Compound; Space group; System; Theory; Result
diamond cubic elemental silicon; No. 227; nitrogen interstitial (N_{i}), charge 0, Cs symmetry, local vibrational mode: the highest of 4; DFT (r2SCAN); "kinetic energy distribution (KED) fraction for the N atom in the defect 0.77; kinetic energy fraction of the mode localized on a Si neighbor at 1.73 Å from the defect N 0.14; kinetic energy fraction of the mode localized on a Si neighbor at 1.76 Å from the defect N 0.06; kinetic energy fraction of the mode localized on a Si neighbor at 1.78 Å from the defect N 0.04; angle between ⟨111⟩ and the displacement of the defect N atom 3 °"
4H-SiC; P63mc; C on Si's site next to P on Si's site, 4H polytype, charge +1, C1 symmetry, local vibrational mode: the 3rd highest of 7, mostly of atoms other than the defect's C and P, in a phonon gap; DFT (r2SCAN); "mode KE fraction on C at 1.68 Å from the defect C (maximum over 2 such atoms) 0.21; kinetic energy fraction of the mode localized on a C neighbor at 1.84 Å from the defect P 0.16; fractional contribution to the mode kinetic energy from one C neighbor 1.67 Å from the defect's C 0.10; fractional contribution to the mode kinetic energy from one C neighbor 1.72 Å from the defect's C 0.06; E_kin(atom)/E_kin(mode) for C at 1.68 Å from the defect C (smaller ratio of 2 such atoms) 0.04; kinetic energy fraction of the mode localized on a C neighbor at 1.82 Å from the defect P 0.02"